amorphous indium-zinc oxide (1:3 In:Zn), Zn atom (bonded to 4 O; 2.43 Å from the defect) at interstitial H (charge -1; as a hydroxyl; nearest metals Zn at 2.4 Å, Zn at 2.7 Å, Zn at 2.7 Å, In at 2.8 Å and In at 2.9 Å)
functional: r2SCAN meta-GGA
remark: not checked against measurements; a learned potential made the glass; it may ionize in a larger cell; metals trap two of the electrons, and in HSE06 such forms are almost never as stable as charge +1; includes a lasting rearrangement of the glass; without the cell's charged background, about 0.2 eV higher per unit of positive charge; with the core hole its sign may differ
initial-state zinc 1s core-electron binding energy minus its mean value in the film without defects: 0.07 eV
initial-state ΔBE(Zn 1s) vs. the same atom without the defect: 0.14 eV